Computed values

freestanding Hf0.5Zr0.5O2 membrane with (101) faces and 8 cation layers, derived from the polar oIII polymorph (Pca2_1), polar c axis, alternating Hf and Zr planes, 3 O adsorbed as peroxide on each surface per 37 Å² cell; r2SCAN+rVV10 (remark: not checked against measurements); mean cation–O bond length for 3-coordinate O on the positively polarized surface 2.08 angstrom; average Bader charge on O atoms bonded to 3 cations at the positively polarized surface -1.28 e; mean bond length of peroxide O bound to 2 cations (at the polarization's positive face) 2.23 Å; mean Bader charge of peroxide O bound to 2 cations (at the polarization's positive face) -0.68 e